Simulation summary

HSE06+SOC predicts that holes in BaBi2O6 (P-31m) has a Seebeck coefficient at 300 K (doping 1e+18 per cm³) of 791 μV/K, a Seebeck coefficient at 300 K (doping 1e+19 per cm³) of 593 μV/K, a Seebeck coefficient at 300 K (doping 1e+20 per cm³) of 395 μV/K and a Seebeck coefficient at 300 K (doping 1e+21 per cm³) of 202 μV/K.